Calculated properties

[r2SCAN+rVV10] clean W(110) surface, reaction Si2Cl6 → Si2Cl6* (between the inhibitors) at a full inhibitor layer of (dimethylamino)trimethylsilane (bound by SiMe3(NMe2) → SiC5H14N* + ½ H2; 2.0 per nm²), 1.48 nm² cell (remark: not checked against measurements; other bonds change too; the inhibitors move aside, over an unknown barrier): reaction energy from the separated reactants to the adsorbed products = -1.87 eV
[optB88-vdW//rev-vdW-DF2] the reaction AlH(CH3)2F* → Al(CH3)2F* + H* on Al-terminated Al3Ti(110) (remark: this method puts whole depositions too far uphill): surface reaction energy ΔE, each adsorbate in its own cell = 0.12 eV
[RPBE//rev-vdW-DF2] surface step AlI* + H* → Al* + HI* on the Al/Co-terminated CoAl(110) surface (remark: this method puts whole depositions too far uphill): surface reaction energy ΔE, each adsorbate in its own cell = 2.39 eV
[rev-vdW-DF2//r2SCAN+rVV10] amorphous Si3N4 film surface with NH2 and NH site densities of 4.3 and 4.3 nm⁻², respectively, reaction NH2* + Hhfac → hfac* + NH3 (Hhfac = hexafluoroacetylacetone (enol)), 1.16 nm² cell (remark: not checked against measurements; its edge-sharing tetrahedra may be unusually reactive; one patch of a glass that a learned potential made; the slab has a lower form): reaction energy from the separated reactants to the adsorbed products = -0.67 eV, ΔE_rxn (separated reactants → separated products) = -0.57 eV, product desorption energy = 0.10 eV
[RPBE//rev-vdW-DF2] reaction Ir(EtCp)(chd)* → Ir(cyclo[CH2CHCHCHCHCH])(EtCp)* + H* on Ir(111), chd: 1,3-cyclohexadiene (remark: this method puts whole depositions too far uphill): surface reaction energy ΔE, each adsorbate in its own cell = -1.53 eV
[r2SCAN+rVV10//rev-vdW-DF2] c-[CH(O)CH2CHCHCHCH]* + O* → c-[CCH2CH(O)CHCHCH]* + OH* on Mo(110) (remark: not checked against measurements): surface reaction energy ΔE, each adsorbate in its own cell = 0.74 eV
[optB88-vdW//rev-vdW-DF2] dissociation step *Zn(C2H5)F → *ZnF + *C2H5 on the (0001) facet of Ru (remark: this method puts whole depositions too far uphill): surface reaction energy ΔE, each adsorbate in its own cell = -0.45 eV
[optB88-vdW//rev-vdW-DF2] c-[CCH(O)CHCHCHCH]* + O* → c-[CCCH(O)CHCHCH]* + OH* on Rh(211) (remark: not checked against measurements): surface reaction energy ΔE, each adsorbate in its own cell = -0.17 eV
[rev-vdW-DF2] the reaction cyclo[CH(SiH)CHCHCHCH]* → (Cp)* + SiH* on Ru/Si-terminated CsCl-type RuSi(110) (remark: not checked against measurements): surface reaction energy ΔE, each adsorbate in its own cell = 0.53 eV
[optB88-vdW//r2SCAN+rVV10] dried amorphous SiO2 with 1.4 × 10¹⁴ free OH/cm² and strained, exposed surface Si, reaction PH2(tBu) → PH2* + tBu* (opening one of the surface's Si-O bonds; PH2(tBu) = (tert-butyl)phosphine), 1.45 nm² cell (remark: not checked against measurements; one patch of a glass that a learned potential made; the slab has a lower form): adsorbed-product state energy with respect to the isolated reactants (with annealing of the surface) = -1.00 eV
[optB88-vdW//rev-vdW-DF2] the reaction Al(C2H5)(EtCp)* → Al(EtCp)* + C2H5* on Al/Ir-terminated IrAl(110) (remark: this method puts whole depositions too far uphill): surface reaction energy ΔE, each adsorbate in its own cell = 0.05 eV
[rev-vdW-DF2//r2SCAN+rVV10] Cu(111) with 1.1×10¹⁴ F/cm² on its terrace, etch step *CuF + *F → CuF2(g) (the Cu is an adatom, and takes F from the terrace), 0.88 nm² cell (remark: not checked against measurements; the open-shell product is less sure): reaction energy including product desorption = 2.39 eV, desorption energy (E_des) of the gas-phase product = 2.76 eV
[rev-vdW-DF2//r2SCAN+rVV10] a-HfO2 slab with 6.7 surface OH per nm², reaction SiMe(NMe2)3 → SiMe(NMe2)2* + NMe2* (SiMe(NMe2)3 = tris(dimethylamino)(methyl)silane), 1.19 nm² cell (remark: not checked against measurements; one patch of a glass that a learned potential made; other bonds change too): reaction energy from the separated reactants to the adsorbed products = -0.65 eV
[HSE06-D3(BJ)//r2SCAN+rVV10] H-terminated Si(001)-(2×1) stepped surface whose SB step edges are rebonded, reaction SiHCl(g) + H* → SiH2Cl* (insertion in a surface bond) at a surface Si atom that is rebonded to a step, 4.73 nm² cell (remark: not checked against measurements; other bonds change too; the product isn't quite the equation's): energy of reaction, from isolated reactants to product = -1.01 eV
[HSE06-D3(BJ)//r2SCAN+rVV10] a-Ta2O5 slab with 4.7 surface OH per nm², reaction O-H* + Ru(EtCp)(NC4H4) → O-Ru(EtCp)* + pyrrole (Ru(EtCp)(NC4H4) = (ethylcyclopentadienyl)(pyrrolyl)ruthenium), 1.27 nm² cell (remark: not checked against measurements; one patch of a glass that a learned potential made; the slab has a lower form): reaction energy from the separated reactants to the adsorbed products = -1.10 eV, ΔE_rxn (separated reactants → separated products) = -0.07 eV, ΔE_rxn (separated reactants → separated products, surface annealed) = -0.45 eV, product desorption energy = 1.02 eV
[r2SCAN+rVV10//rev-vdW-DF2] breakdown of CH2NH2 already adsorbed on N/Ti-terminated TiN(100) into CH2* and NH2* (remark: not checked against measurements): surface reaction energy ΔE, each adsorbate in its own cell = 0.70 eV
[optB88-vdW//rev-vdW-DF2] CN* → C* + N* on Al/Ni-terminated NiAl(110) (remark: not checked against measurements): surface reaction energy ΔE, each adsorbate in its own cell = 0.14 eV
[rev-vdW-DF2//r2SCAN+rVV10] a-Al2O3 slab with 7.2 surface OH per nm², reaction O-H* + MoOCl4 → O-MoOCl3* + HCl at a full inhibitor layer of aniline (bound by aniline + OH* → C6H6N* + H2O; 4.5 per nm²), less one molecule per cell,, 1.11 nm² cell (remark: not checked against measurements; one patch of a glass that a learned potential made; the slab has a lower form): ΔE_rxn (separated reactants → separated products) = 0.99 eV
[RPBE//rev-vdW-DF2] *CH2NH → *CHNH + *H on Mo3Si(110) (Si-terminated) (remark: not checked against measurements): surface reaction energy ΔE, each adsorbate in its own cell = 0.61 eV
[rev-vdW-DF2 on r2SCAN+rVV10 geometries] silicon-rich amorphous SiN:H containing 13 at.% hydrogen (modeled as Si52N56H16), reaction Si-H + HF → Si-F + H2 of one molecule with one Si-H bond, at one 1.47 Å bond picked as typical, with the attacked Si bonded to 1 H and 3 N, and the leaving H to 1 Si (remark: the same calculation in r2SCAN+rVV10 missed its lab check on reaction energies; the glass is a bond-switching model): ΔEr (free gas + empty glass → reacted glass + free gaseous byproduct, < 0 if favorable) = -1.23 eV
[rev-vdW-DF2] SiCl2F2(ads) → SiClF2(ads) + Cl(ads) on CoSi(100) with mixed Co/Si termination (remark: not checked against measurements; an adsorbed state has a lower form, perhaps behind a barrier): surface reaction energy ΔE, each adsorbate in its own cell = -1.13 eV
[RPBE//r2SCAN+rVV10] clean (2×1)-reconstructed Si0.75Ge0.25(001) under −1.0% epitaxial strain, matched to Si, reaction AsH3(g) → AsH2* + H* (dissociative adsorption) at the two atoms of one dimer (bare Ge and bare Ge), 2.36 nm² cell (remark: not checked against measurements; one random arrangement of the alloy): energy of reaction, from isolated reactants to product = -1.05 eV
[rev-vdW-DF2] reaction Al(CH3CH(CH2)CH3)2(N(CH3)2)* → Al(CH3CH(CH2)CH3)2* + N(CH3)2* on Al-terminated γ-TiAl(110) (remark: this method puts whole depositions too far uphill): surface reaction energy ΔE, each adsorbate in its own cell = 0.02 eV
[r2SCAN+rVV10] otherwise clean Si(001)-(2×1) surface, reaction Br* + H* → HBr(g) (recombinative desorption) at the two atoms of one dimer (Si-Br and Ge-H), 2.36 nm² cell (remark: not checked against measurements): ΔE_rxn (separated products) = 2.55 eV